At the HSE06 hybrid DFT level, the $\mathrm{As_{S}}$ defect (next to 1 Ca and 5 Sr) in Sr$_3$CaS$_4$ in No. 65 (1 out of 16) shows a theoretical largest energy gap near the Fermi level of 1.485 eV, a theoretical HOMO-LUMO gap of 1.077 eV, a net magnetic moment of the simulation cell (spin only) of 1 Bohr magnetons and a maximum local spin moment of 0.591 Bohr magnetons.

At the vdW-DF-C09 level, BaLaAgO$_4$ in No. 107 shows a D(E) averaged from about 0.4 eV below to about 0.4 eV above E$_F$ of 0.233 states/eV per atom.

At the r2SCAN meta-GGA level, a neutral As vacancy (4-fold site) in YPdAs2 in C2/m (32-atom cell) (remark: doubtful: the cells may differ in a second way, such as a distortion that only some of them made, so their differences needn't come from the stated change) shows a D(E) averaged from about 0.4 eV below to about 0.4 eV above E$_F$ of 0.585 states/eV per atom.

According to HSE06 hybrid DFT, the (101) surface plane of ReCr$_2$O$_6$ in No. 136 (8.0 Å thick) has a theoretical bandgap energy of 1.6 eV.

According to HSE06 hybrid DFT, the (110) surface plane of Ga$_2$AsBi in No. 122 (6.4 Å thick) has a theoretical bandgap energy of 0.4 eV.

At the r2SCAN meta-GGA level, the (110) surface plane of CaPb in No. 123 (15.1 Å thick) shows a nearest-neighbor distance averaged over all atoms of 3.372 Å, a distance between the top and bottom atomic planes of the slab of 12.89 Å and a closest atom–atom distance of 3.351 Å.

At the rev-vdW-DF2 level, SnWMoSe$_6$ in No. 8 shows an E$_f$ of -0.4 eV/atom.

According to HSE12, the (110) surface plane of V$_4$MoPt$_5$ in No. 123 (7.6 Å thick) has a D(E) averaged from about 0.2 eV below to about 0.2 eV above E$_F$ of 0.693 states/eV per atom.